Simulation summary

- amorphous HfO2 with 6.7 OH groups/nm², C atom (bonded to 2 H, and to O and 2 Hf of the surface) of intact adsorbed CH2, surface coverage 0.84 nm⁻²: r²SCAN on r²SCAN+rVV10 geometries (remark: one small patch, and a learned potential made the glass; at best metastable, as a reacted form is lower; a bond of the surface opens) Bader effective charge of carbon in the ground state -0.05 e, Q_Bader of C (final state, incl. core-hole charge) -0.73 e, increase in the adsorbate's Bader electron population with the core hole (an overestimate of the charge transfer) 0.81